Simulation summary

[PET-OMAD-S (machine-learned potential)] CsSbSeTe (#160): bulk modulus B_0 = 31 GPa
[PET-OMAD-S (machine-learned potential)] Na4Al3Ge (#25): atomic volume = 22.5 Å^3/atom
[PET-OMat-S+D3(BJ) (machine-learned potential)] Rb2TeCl4Br2 (#139): heat of formation = -1.51 eV/atom
[MACE-MPA-0 (machine-learned potential)] Rb3RhO4 (#139): atomic volume = 20.6 Å^3/atom
[r²SCAN] Ni6Ag2SnPb11 (#6): average Ag-site bond length (8 nearest neighbors) = 2.921 Å
[HSE06+D3(BJ)] titanium triselenide (#63) (remark: doubtful): theoretical minimum direct band gap = 0.640 eV
[GGA-PBEsol] FeCo2In (#123) (remark: without LO-TO splitting): top zone-centre optical mode = 293 cm⁻¹
[PET-OMAD-S (machine-learned potential)] CaLaAuCd (F-43m), on the lattice of CaLaAuZn: polycrystalline shear modulus in the Voigt-Reuss-Hill approximation = 24.55 GPa, Young's modulus (Voigt–Reuss–Hill average) = 66.09 GPa, elastic modulus C11 = 91.98 GPa, elastic modulus C12 = 61.17 GPa, elastic modulus C44 = 33.56 GPa, isotropic Poisson ratio (VRH) = 0.346
[HSE] cesium tellurium bromide (#225), lattice fixed to that of Cs2TeI6: mean nearest-neighbour (NN) spacing = 3.055 Å, first-shell ⟨d⟩ at the Br site = 2.715 Å
[HSE06+D3] C13H10N4O5 (#5): theoretical bandgap = 2.96 eV
[MS-B86bl] BaMoF6 (#148), +3.38% shear deformation between [11-20] and [0001]: spin polarization near E_F = 100 %, maximum site-projected spin moment = 1.741 μB
[HSE] ZrCr3Al2C2 (P3m1): elastic modulus C33 = 325.6 GPa, elastic modulus C44 = 157.9 GPa, isotropic Poisson ratio (VRH) = 0.207, longitudinal sound velocity v_l (polycrystalline) = 8.153 km s⁻¹, aggregate shear-wave velocity V_S = 4.953 km s⁻¹, Debye temperature from elastic constants = 710.0 K
[HLE17] B11 TiAg (#129), -0.8% uniaxial deformation along [110]: mean density of states in a window of roughly ±0.2 eV centred on E_F = 0.787 states/eV per atom
[HSE06@PBE] AlSn2NbO6 (#38): theoretical minimum direct band gap = 2.856 eV
[PET-OMat-S (machine-learned potential)] Ti3TaCo4Al4 (#25), under biaxial strain of +0.5% in the (001) plane: strain energy = 0.306 meV per atom, mean in-plane stress (negative in compression) = 0.752 GPa
[PBEsol+D3(BJ)] ordered Cs0.5K0.25Rb0.25Mg0.5Cd0.5Sb (#42) (remark: doubtful: the gap is so narrow that the bands may be inverted): average electron effective mass = 0.12 m_0
[rev-vdW-DF2] Hf2ReS3Se3 (#8): mean density of states in a window of roughly ±0.2 eV centred on E_F = 0.224 states/eV per atom
[GGA-PBEsol] Zn7STe6 (#166): atomic volume = 21.7 Å^3/atom
[HSE] LiFeC2O6 (#148) (remark: not the ground state): hole effective mass (harmonic mean over directions) = 2.304 m_0, maximum site-projected spin moment = 4.231 μB
[rVV10] Zr2Ru3Ni (R-3m): atomic volume = 16.3 Å^3/atom
[LDA+U] CaCo3SiGe3O12 (R-3): average electron effective mass = 0.39 m_0
[SevenNet-l3i5 (machine-learned potential)] Fe4CoNi15 (#123): bulk modulus B_0 = 197 GPa
[r²SCAN] ScTaPd6 (P4/mmm): atomic volume = 15.5 Å^3/atom
[GGA-PBEsol] GaBSi4Sb2 (#82): heat of formation = 0.15 eV/atom